Compound & Symmetry & Case & Functional & Remark & Principal ¹¹⁵In hyperfine value (smallest in size) [MHz] & Principal ¹¹⁵In hyperfine value (middle in size) [MHz] & Principal ¹¹⁵In hyperfine value (largest in size) [MHz] \\
\hline
bixbyite In2O3 & Ia-3 & Na on In's site, charge -1, spin 1/2, on the In site with 6 O at a mean 2.18 Å, about C1 symmetry, nucleus: In with 6 O at 2.15 to 2.22 Å, 4.54 Å from the atom with the most spin & DFT-HSE06 & this charge is never the stable one; the isotropic part lacks core polarization & -27.6 & -31.0 & -31.2 \\